Crystal; Case; Theory; Remark; Result
dehydrated amorphous SiO2 surface exposing strained silicon atoms and bearing 1.4 free OH groups per square nanometer; "C atom (bonded to H, 2 C and Hf; one of 10 alike) of intact adsorbed HfCp2Cl2, at a coverage of 0.69/nm²"; r²SCAN ΔSCF on r²SCAN+rVV10 geometries; "not checked against measurements; one small patch, and a learned potential made the glass; the surface is metastable, as it has a lower form"; "core-level C 1s binding-energy shift (relative to C bonded to H, 2 C and Hf in gaseous HfCp2Cl2) 0.57 eV; initial-state part of the C 1s shift (relative to C bonded to H, 2 C and Hf in gaseous HfCp2Cl2) 1.21 eV; final-state (screening) part of the C 1s shift (relative to C bonded to H, 2 C and Hf in gaseous HfCp2Cl2) -0.64 eV"
non-crystalline Ta2O5 carrying 4.7 OH per nm² of surface; "C atom (in C4H13N2OTi; bonded to 3 H and N; C-N 1.47 Å; one of 2 alike) of the adsorbed product of the step O-Ti(NMe2)3* + H2O → O-Ti(NMe2)2(OH)* + HNMe2 (earlier: Ti(NMe2)4 binds at O-H and loses NMe2 as HNMe2), at a coverage of 0.79/nm²"; HSE06 ΔSCF on r²SCAN+rVV10 geometries; "not checked against measurements; one small patch, and a learned potential made the glass; the surface is metastable, as it has a lower form; the product may have lower forms"; core-level C 1s binding-energy shift (relative to C bonded to 3 H and N in gaseous Ti(NMe2)4, a mean over 8 such atoms) -1.22 eV